1. W_Ga with added H near the a-HfO2/a-InGa3Zn2O8 interface, depth in a-InGa3Zn2O8 = 1.5 Å, relative to interface 1: r2SCAN (remark: one site in one model; one charge is only metastable; includes a wider rearrangement of the stack; the same calculation in HSE06 missed its lab check) E_t − E_v (+4/+3), a-InGa3Zn2O8 3.78 eV
2. O vacancy near the amorphous Al2O3/amorphous InGa3Zn2O8 interface, depth in a-Al2O3 = 2.0 Å, relative to interface 1: TASK (remark: one site in one model; includes a wider rearrangement of the stack; an unsure charge correction; a lower structure may be missing; the same calculation in HSE06 missed its lab check) E_t − E_v (+2/0), a-InGa3Zn2O8 2.54 eV